In₂MgSe₂S₂ (#1); PET-MAD-S 1.6 (machine-learned potential); volume: 27.2 Å3/atom
Sb3Al3N2As4 (P3m1); PBEsol; volume: 22.1 Å3/atom